Task: estimate the DFT-PBEsol result for the band of the antisymmetric N-H stretch of weakly hydrogen-bonded NH2 bonded to Si (one mode per cell) at the reacting site before the step N-H* + B2H6 → N-B2H5* + H2 on β-Si3N4(0001) with 6.0 NH2/nm² and 6.0 NH/nm² (simulation cell of 1.5 nm²) (remark: not checked against measurements; rough, from few k-points).
Answer: total in-plane IR intensity per cell (both components added) 36 km/mol

Task: estimate the r2SCAN on HSE06 geometries result for a carbon–magnesium defect pair (C_O–Mg_Hf) in polar orthorhombic HfO2 (#29) (charge +1, spin 1/2, on the O site with 3 Hf at a mean 2.10 Å, about C1 symmetry, nucleus: O with 1 C at 1.39 Å, 1 Mg at 2.13 Å and 2 Hf at 2.29 to 2.64 Å, 1.39 Å from the atom with the most spin) (remark: the electron may be partly the host's own; in a test radical the isotropic part was over 25% off the all-electron value).
Answer: Fermi contact hyperfine coupling a_iso of ¹⁷O -27.9 MHz and electron–nuclear dipolar coupling constant T for ¹⁷O (A∥ = A_iso + 2T) -18.9 MHz

Q: What does r2SCAN+rVV10 give for polar orthorhombic (Pca21) Hf0.5Zr0.5O2 with Ce on 12.5% of the cation sites ((111) film at -2% biaxial strain, one quasi-random Hf14Zr14Ce4O64 cell, uniform polarization reversal with oxygen crossing the cation planes, through Pbcm) (remark: this method missed its lab check; real films switch at far lower fields)?
A: The forward-switching intrinsic Ec, from the steepest gradient of the energy–polarization path is 14.3 MV/cm and the theoretical intrinsic coercivity from the steepest slope of the polarization-reversal path, backward is 13.3 MV/cm.

Task: estimate the LAK on r2SCAN geometries result for an H atom (neighbours In at 1.76 Å (which has 4 O), In at 2.23 Å (5 O); nearest O at 2.57 and 2.59 Å) at interstitial H (charge -1; as H on metal; nearest metals In at 1.8 Å, In at 2.2 Å, Ga at 3.0 Å, Zn at 3.6 Å and In at 3.7 Å) in amorphous InGaZnO_x (In/Ga/Zn molar ratio 3/2/1) (remark: such values missed their lab check, which had only other elements; a learned potential made the glass; usually not the lowest form at this charge; includes a lasting rearrangement of the glass).
Answer: C_Q (e²qQ/h) of ²H 0.071 MHz and EFG tensor asymmetry 0.09

Q: What does LAK on r2SCAN geometries give for a Zn atom (bonded to 4 O; 3.36 Å from the defect) (the lower in coupling of 2 such) at an O vacancy holding one H (charge +1; as H on metal; the missing O was bonded to 1 Ga and 3 Zn; nearest metals Ga at 1.7 Å, Zn at 2.2 Å, Zn at 2.3 Å, Zn at 2.6 Å and Zn at 3.4 Å) in a-GaZnO (Ga:Zn = 1:2) (remark: such values missed their lab check; a learned potential made the glass)?
A: The zinc-67 quadrupolar coupling C_Q is -14.4 MHz.

Task: estimate the HSE06 ΔSCF on r2SCAN geometries result for phosphorus incorporated on the silicon sublattice in tetragonal HfSiO4 (#141) (charge -1, atom: Si with 4 O at 1.67 to 1.71 Å and 1 P at 2.31 Å, 2.3 Å from the defect) (remark: such values missed their lab check; the frozen core may make Si's shifts 10 to 20% too large).
Answer: Si 2p core-level shift relative to the perfect crystal -0.59 eV

Q: What does RPBE ΔSCF on r2SCAN+rVV10 geometries give for a surface Cu atom (bonded to 8 Cu, and to C of the adsorbate; 0.1 Å above the adsorbate-free surface's top heavy atom) beside intact adsorbed acetylacetone (enol) on bare Cu(100) (coverage 0.99 per nm²) (remark: its lab check passed, but had no case like this)?
A: The Cu 2p3/2 core-level binding energy relative to EF (calibrated against one experimental peak) is 932.81 eV and the ΔEB(Cu 2p3/2) relative to the substrate line is 0.00 eV.

Task: estimate the LAK on r2SCAN geometries result for a Ga atom (bonded to 4 O; 2.68 Å from the defect) at interstitial H (charge +1; as a hydroxyl; nearest metals Zn at 2.5 Å, In at 2.5 Å, Ga at 2.7 Å, In at 2.7 Å and In at 2.9 Å) in amorphous InGaZnO_x (In/Ga/Zn molar ratio 2/1/1) (remark: such values missed their lab check; a learned potential made the glass; includes a lasting rearrangement of the glass).
Answer: ⁷¹Ga quadrupole coupling C_Q (eQV_zz/h) 16.7 MHz

Task: estimate the ωB97X-D3(BJ) result for the gas-phase silylation Ta((CH3)3CN)(N(CH3)2)3 + SiHCl3 → Ta((CH3)3CN)(N(CH3)2)2(SiCl3) + HN(CH3)2.
Answer: ΔS of reaction at 1 bar and 298 K 21.4 J/(mol K) and zero-point energy correction to the reaction enthalpy 7.7 kJ/mol

Q: What does transition-state theory with Eckart tunneling on ωB97M-V//ωB97X-D3(BJ) give for the gas-phase protolysis Ti(OH)3Cl + H2O → Ti(OH)4 + HCl (remark: this method missed its lab check on rates)?
A: The log10 rate constant (cm3 molecule-1 s-1, 100 °C, high-P limit) is -17.1, the log10 rate constant (cm3 molecule-1 s-1, 200 °C, high-P limit) is -16.4, the log10 rate constant (cm3 molecule-1 s-1, 300 °C, high-P limit) is -15.9 and the log10 rate constant (cm3 molecule-1 s-1, 400 °C, high-P limit) is -15.5.

Q: What does DD-PBE0 + transition-state theory with r2SCAN prefactors give for H interstitial defect in a low-density amorphous InGaZnO4 network (5.53 g cm⁻³) (structure 4, 168 atoms per cell) (remark: a learned potential made the glass; the activation energy is too high, to judge by measurements; corrected for the glass's own relaxation)?
A: The log10 of the defect diffusion coefficient in cm²/s for charge state +1 at 100 °C is -19.7, the log10 of the defect diffusion coefficient in cm²/s for charge state +1 at 200 °C is -15.8 and the log10 of the defect diffusion coefficient in cm²/s for charge state +1 at 300 °C is -13.2.

Task: estimate the transition-state theory with Eckart tunneling on CCSD(T)//ωB97X-D3(BJ) result for the gas-phase ligand exchange SiHCl3 + Ga(CH3)3 → SiCl3CH3 + GaH(CH3)2 (remark: not checked against measurements; its basis overbinds saddles with such heavy atoms, so the barrier is probably too low).
Answer: log10 rate constant (cm3 molecule-1 s-1, 100 °C, high-P limit) -29.8, log10 rate constant (cm3 molecule-1 s-1, 200 °C, high-P limit) -26.7, log10 rate constant (cm3 molecule-1 s-1, 300 °C, high-P limit) -24.7 and log10 rate constant (cm3 molecule-1 s-1, 400 °C, high-P limit) -23.3

Q: What does RPBE//rev-vdW-DF2 give for the reaction Al(CH3CH(CH2)CH3)3I* → Al(CH3CH(CH2)CH3)3* + I* on Al/Cu-terminated θ-CuAl2(101) (remark: this method puts whole depositions too far uphill)?
A: The surface reaction energy ΔE, each adsorbate in its own cell is -0.11 eV.

Task: estimate the r2SCAN with half a core hole result for an O atom (neighbours Zn at 1.91 Å (which has 4 O), Zn at 1.96 Å (3 O), Zn at 2.03 Å (4 O), In at 2.16 Å (5 O); 2.51 Å from the defect) at an O vacancy (charge 0; the missing O was bonded to 1 In and 3 Zn; nearest metals Zn at 1.7 Å, Zn at 1.7 Å, Zn at 1.7 Å, In at 2.5 Å and In at 3.4 Å) in a-InZnO (In:Zn = 1:5) (broadened by 1 eV, energy scale aligned to the experimental peak of ZnO) (remark: such values missed their lab check; a learned potential made the glass).
Answer: leading-edge position of the O K-edge XAS at σ_abs = 0.25 Mb 531.55 eV, O K-edge XAS intensity-weighted average energy (IWAE, 528–548 eV) 538.78 eV, O K-edge XANES peak energy (peak 1 of 2) 535.2 eV and energy of the 2nd of 2 maxima in the oxygen K-edge X-ray absorption spectrum 537.7 eV

Task: estimate the rev-vdW-DF2 result for Ru(acac)2(CO)2 adsorbed on Al-terminated RuAl(100) precovered with 14.9 Al per nm² (1.61 nm² cell, acac: acetylacetonate) (remark: the program warned about an electronic state; an adsorbed state may be short-lived; the layer is metastable).
Answer: nearest surface Al distance from adsorbate Ru 3.03 Å, nearest surface Al distance from adsorbate O 1.82 Å, nearest surface Al distance from adsorbate C 2.12 Å, largest C-C bond length inside the adsorbate 1.51 Å, r_max(Ru–O), adsorbate-internal bonds 2.19 Å and r_max(C–O), adsorbate-internal bonds 1.45 Å

Q: What does DFT (r2SCAN) give for a Ga atom (neighbours O at 1.85, 1.86 and 1.91 Å; H at 1.54 Å; nearest metal Zn at 3.04 Å; 1.54 Å from the defect) at interstitial H (charge -1; as H on metal; nearest metals Ga at 1.5 Å, Zn at 2.2 Å, Ga at 2.7 Å, Ga at 3.2 Å and Zn at 3.7 Å) in a-GaZnO (Ga:Zn = 2:1) (remark: not checked against measurements; a learned potential made the glass; usually not the lowest form at this charge; without the cell's charged background, about 0.2 eV higher per unit of positive charge; with the core hole its sign may differ)?
A: The initial-state Ga 1s core-level binding energy shift relative to the Ga average in the defect-free film is 0.35 eV and the initial-state chemical shift of the Ga 1s XPS binding energy from the same atom's defect-free value is -0.05 eV.

Q: What does transition-state theory on RPBE//r2SCAN+rVV10 give for the reaction C2H4(g) → C2H4* (addition to dangling bonds; one C atom bonds to each site) at the two atoms of one dimer (bare Ge and bare Ge) on Cl-terminated Ge(001)-(2×1) except at the reaction site (surface supercell of 2.56 nm²) (remark: r2SCAN+rVV10 missed its lab check on barriers)?
A: The log10(rate/s⁻¹) per free site from the gas at 1 Torr, 400 °C is 1.5, the log10(rate/s⁻¹) per free site from the gas at 1 Torr, 500 °C is 1.5, the log10(k/s⁻¹) from the adsorbed state at 300 °C is 10.4, the log10(k/s⁻¹) from the adsorbed state at 400 °C is 10.7 and the log10(k/s⁻¹) from the adsorbed state at 500 °C is 10.9.

Task: estimate the r2SCAN on r2SCAN+rVV10 geometries result for an N atom (in a molecule with no bond to the surface; bonded to B and 2 C; accepting an H bond from O; one of 3 alike) of intact adsorbed B(NMe2)3 on α-cristobalite SiO2(101) with 4.9 Q³ silanols/nm² (at a coverage of 0.61/nm²).
Answer: ground-state Bader charge of N -1.52 e, Bader charge of N with the core hole (hole charge included) -1.33 e, increase in the adsorbate's Bader electron population with the core hole (an overestimate of the charge transfer) 0.07 and CLS_max − CLS_min for N 1s over like atoms (initial state) 0.19 eV

Q: What does r2SCAN ΔSCF give for an arsenic–magnesium defect pair (As_Ga–Mg_Ga) in zinc-blende GaAs (charge +1, atom: As with 4 As at 2.44 to 2.49 Å, part of the defect) (remark: such values missed their lab check; one k-point can split like atoms by about 0.3 eV; less sure, as charge may have moved towards the hole)?
A: The As 3d core-level shift relative to the perfect crystal is 2.18 eV and the final-state term of the As 3d CLS (referenced to the defect-free bulk) is -0.23 eV.

Task: estimate the transition-state theory with Eckart tunneling on ωB97M-V//ωB97X-D3(BJ) result for the gas-phase reaction Si(OCH3)4 + PH3 → CH3OSi(OCH3)(PH2)OCH3 + CH3OH (remark: this method missed its lab check on rates).
Answer: log10 of the fraction of collisions leading to reaction at 100 °C (high-pressure limit) -34.3, log10 of the fraction of collisions leading to reaction at 200 °C (high-pressure limit) -28.0, log10 of the fraction of collisions leading to reaction at 300 °C (high-pressure limit) -23.8 and log10 of the fraction of collisions leading to reaction at 400 °C (high-pressure limit) -20.8

Task: estimate the hybrid DFT (HSE06) result for a hydrogen–hydrogen defect pair (H_i–H_i) in bixbyite Y2O3 (charge +1, spin 1/2, about C1 symmetry, nucleus: Y with 6 O at 2.28 to 2.30 Å and 1 H at 2.44 Å, 2.44 Å from the atom with the most spin) (remark: this charge is never the stable one).
Answer: Voronoi atomic spin population ρ -0.002 electrons, s-projected spin magnetization within the atom's PAW sphere -0.002 electrons, net p-electron spin within the atom's projector augmented-wave sphere -0.003 electrons, atomic d spin population ρd (PAW sphere) -0.001 electrons and f-electron spin density integrated over the atomic PAW sphere 0.003 electrons

Task: estimate the rev-vdW-DF2 result for the band of the O-C stretch of CH3 bonded to O (mixed with the symmetric Hf-O stretch of O bonded to C and Hf; the higher in wavenumber of 2 such; one mode per cell) at the reacting site after the step Si-H* + Hf(OMe)4 → Si-Hf(OMe)3* + MeOH on H-saturated Si(100)-2×1 (two H per dimer, one on each Si) (simulation cell of 1.2 nm²) (remark: the product may have lower forms).
Answer: average bond length for the stretching mode 1.405 Å

Task: estimate the rev-vdW-DF2 result for the elementary step CH3OH* → CH3O* + H* on (CH3)3CN-covered Mo(110) with 2.9 preadsorbed (CH3)3CN per nm² (A = 1.75 nm²) (remark: not checked against measurements).
Answer: surface reaction energy ΔE, each adsorbate in its own cell -1.67 eV

Q: What does hybrid DFT (HSE06) give for iridium incorporated on the zinc sublattice in wurtzite ZnO (#186) (N↑ − N↓ equivalent to 2 μB at q = +1 and 3 μB at q = 0) (remark: a lower electronic state was found; one vibration describes it poorly; such barriers missed their lab check, and real ones can be far lower)?
A: The electron capture barrier Eb (classical, CCD, initial charge state q = +1) is 0.72 eV.

Q: What does hybrid DFT (HSE06) give for strontium incorporated on the gallium sublattice in beta-Ga2O3 (charge 0, spin 1/2, on the Ga site with 6 O at a mean 2.00 Å, about C1 symmetry, nucleus: O with 3 Ga at 1.86 to 2.05 Å, 2.38 Å from the atom with the most spin) (remark: a lower, rearranged state exists)?
A: The net p-electron spin within the atom's projector augmented-wave sphere is 0.260 electrons.

Task: estimate the rev-vdW-DF2 result for the reaction Ni(dmap)2(g) + 2 BH3(g) → Ni(s) + 2 BH2OCH(CH2N(CH3)2)(CH3)(g) + H2(g) (dmap: 1-dimethylamino-2-propoxide) (remark: this method missed its lab check, putting depositions too far uphill).
Answer: reaction energy (electronic) -4.59 eV, reaction Gibbs energy at 200 °C with all gaseous species at partial pressures of 1 bar -4.42 eV, reaction Gibbs energy at 300 °C with all gaseous species at partial pressures of 1 bar -4.41 eV and reaction Gibbs energy at 400 °C with all gaseous species at partial pressures of 1 bar -4.39 eV

Task: estimate the LAK with a full core hole on r2SCAN geometries result for an O atom (neighbours Zn at 1.96 Å (which has 4 O), Zn at 2.00 Å (4 O), Zn at 2.12 Å (5 O), In at 2.23 Å (6 O)) in a-InZnO (In:Zn = 1:2) (pristine, quenched model 4, 1 eV broadening, energies calibrated against the measured ZnO peak) (remark: such values missed their lab check; a learned potential made the glass).
Answer: leading-edge position of the O K-edge XAS at σ_abs = 0.25 Mb 531.99 eV, O K-edge XAS intensity-weighted average energy (IWAE, 528–548 eV) 538.21 eV, O K-edge XANES peak energy (peak 1 of 2) 533.9 eV and energy of the 2nd of 2 maxima in the oxygen K-edge X-ray absorption spectrum 538.0 eV

Task: estimate the PBEsol on r2SCAN+rVV10 geometries result for the CoSi2(001)/Pca2_1-Hf0.5Zr0.5O2(001)/CoSi2(001) junction in short circuit with Si termination of both electrodes (8 cation planes thick, ordered alloy, fluorite-type CoSi2 strained to fit the film, abrupt single-domain model, polarization counted from cubic fluorite, with 1/2 N added for each outermost cation at its top interface, polarized away from the top interface) (remark: not checked against measurements; the electrode is strained by up to 5.1%).
Answer: E⊥ in the film (normal to the film plane, negative if opposing P) 1.6 MV/cm

Q: What does RPBE ΔSCF on r2SCAN+rVV10 geometries give for a C atom (bonded to 2 H and 2 C; one of 5 alike) of intact adsorbed (1,5-cyclooctadiene)(ethylcyclopentadienyl)iridium on adsorbate-free Ir(111) (at a coverage of 0.63/nm²) (remark: its lab check passed, but had no case like this; partly dissociated, with a bond stretched by over 18%)?
A: The C 1s core-level binding energy relative to EF (calibrated against one experimental peak) is 284.10 eV.

Q: What does DFT (r2SCAN) give for copper diffusion by exchange with a vacancy in cubic NiSi2 (#225) (substituting for Si, as a complex with a vacant Si site)?
A: The Bader charge on Cu at the saddle point is 0.17 e, the m_Cu at the TS is 0 μB, the V_rel (saddle point) is -9.3 Å3, the shortest Cu–Ni separation in the transition-state geometry is 2.31 Å and the shortest Cu–Si separation in the transition-state geometry is 2.55 Å.

Q: What does LAK on r2SCAN geometries give for an In atom (neighbours O at 2.00, 2.06, 2.08 and 2.09 Å; nearest metal Zn at 3.03 Å; 2.82 Å from the defect) at an O vacancy with one H 3.5 Å away (charge 0; as H on metal; the missing O was bonded to 3 In; the metals nearest to the vacant site are In at 2.0 Å, In at 2.3 Å, In at 2.5 Å, In at 2.8 Å and Zn at 3.4 Å) in amorphous InGaZnO_x (In/Ga/Zn molar ratio 5/1/6) (remark: a learned potential made the glass; it may ionize in a larger cell; this form is never the stable one in HSE06)?
A: The s-projected atomic spin population (PAW sphere) is 0.001 electrons, the α minus β p-electron population in the atom's PAW sphere is 0.000 electrons and the nd↑ − nd↓ in the atom's PAW sphere is 0.002 electrons.

Task: estimate the hybrid DFT (HSE06) result for a nitrogen–hydrogen defect pair (N_O–H_i) in bixbyite In2O3 (#206) (net magnetization 1 μB (q = +3), 0 μB (q = +2), metastable geometry for q = +2) (remark: it has rearranged away from the named sites; one charge is never the lowest (negative U); a lower electronic state was found; the pair isn't bound at some charges; the host also self-traps holes; such barriers missed their lab check, and real ones can be far lower).
Answer: height of the crossing point above the initial-state minimum in the configuration coordinate diagram, hole capture at q = +2 0.00 eV and hole capture barrier from Marcus theory (initial charge state +2) 0.00 eV